Calculated properties

Q: What does PBEsol give for AgCu$_3$S$_8$Sb$_4$ (No. 6)?
A: The heat of formation is -0.27 eV/atom.

Task: estimate the PET-OMat-S (machine-learned potential) result for Cu3AgCd2Ge2S4Se4 (C2).
Answer: heat of formation -0.36 eV/atom

Task: estimate the HSE06 result for Fe$_4$MnNi (No. 38) (remark: doubtful: it includes the strain energy of another functional's geometry).
Answer: heat of formation 0.12 eV/atom

Q: What does r2SCAN give for CaPPd$_2$Si (No. 107)?
A: The heat of formation is -0.91 eV/atom.